DFT (r2SCAN) gives Cl1 Hf2 P1 S2 [Pm] (remark: doubtful) a mean electron mass of 0.53 electron masses.
DFT (r2SCAN) gives Li2SO [P63mc] a mean electron mass of 0.59 electron masses.
PBE+D3(BJ) gives Cs2AgBi [Cmcm] a mean electron mass of 0.20 electron masses.
PBE+D3(BJ) gives Cd1 H4 Mg1 O4 [C2/m] a mean electron mass of 0.37 electron masses.
DFT (LDA) predicts that Ge1 O4 Si1 [P2$_{1}$] has a mean electron mass of 0.58 electron masses.
GFN1-xTB (tight binding) gives C5 Si4 Sn1 [Cm] a mean electron mass of 0.43 electron masses.
DFT (LDA) predicts that Co2 In1 Na3 O6 [C2/m] has a mean electron mass of 1.86 electron masses.
DFT (PBE) predicts that Al2 As2 Ga3 P1 Sb2 [Cm] has a mean electron mass of 0.05 electron masses.
r2SCAN+D3(BJ) predicts that beta-GaS has a mean electron mass of 0.57 electron masses.
rev-vdW-DF2 gives ZrSSe [P3m1] a mean electron mass of 0.51 electron masses.
DFT (r2SCAN) gives Br10 Cl1 I1 Rb12 [C2/m] a mean electron mass of 0.33 electron masses.
DFT (LDA) gives Ge2Bi3SbTe8 [Pm] a mean electron mass of 0.12 electron masses.
DFT (r2SCAN) predicts that Al5In3Ga2As10 [Pm] has a mean electron mass of 0.09 electron masses.
DFT (PBEsol) predicts that TiMoN2O2 [C2/m] has a mean electron mass of 0.88 electron masses.
DFT (PBE) predicts that Ba1 F4 Sr1 [R$\bar{3}$m] has a mean electron mass of 0.50 electron masses.
DFT (LDA) gives Al2 Ga1 In1 O6 [P1] a mean electron mass of 0.29 electron masses.
rev-vdW-DF2 gives a 2D sheet of S1 Se1 W1 [Imm2] (1 layer) a mean electron mass of 0.39 electron masses.
rev-vdW-DF2 predicts that Al1 Br4 Tl1 [C2/m] has a mean electron mass of 0.77 electron masses.
DFT (PBEsol) gives Ge1 O8 Si3 [P2] a mean electron mass of 0.41 electron masses.
DFT (PBE) predicts that cubic perovskite CsPbCl$_{3}$ has a mean electron mass of 0.29 electron masses.
DFT (PBE) gives Al2 In1 Li1 P4 Sr1 [P$\bar{4}$2m] a mean electron mass of 0.13 electron masses.
PBE+D3(BJ) predicts that Hf2 S8 Sn1 Ti1 [Cm] has a mean electron mass of 0.52 electron masses.
PBE+D3(BJ) gives a 2D sheet of Pt1 S2 [P$\bar{3}$m1] (2 layers) a mean electron mass of 0.37 electron masses.
BLYP gives Ba1 Ca1 O12 Sr2 Zr4 [Imm2] a mean electron mass of 0.78 electron masses.